Simulation summary

We ran r²SCAN+U on the (001) surface of K5CuO2(O2) [P212121] (remark: perhaps lowered by a distortion) and found that its surface energy γ is 0.23 J/m2.
We ran r²SCAN on the (001) surface of Ba2Sc2SnS6 [P-1] (remark: may be polar) and found that its surface energy γ is 0.49 J/m2.